Compound; Symmetry; Case; Method; Percentage of magnetic-ion-derived states at the poorer edge of the DMFT gap E_g, reported as 0 if E_g is zero or set by a wide band [%]
monoclinic C4Nb5Ti; C2/m; -; PBEsol+DMFT at 600 K with a fixed double counting; 0.00
tetragonal B2Fe2Th; I4/mmm; double counting: fixed, bands: pbesol, kelvin: 600; PBEsol+DMFT at 600 K with a fixed double counting; 0.00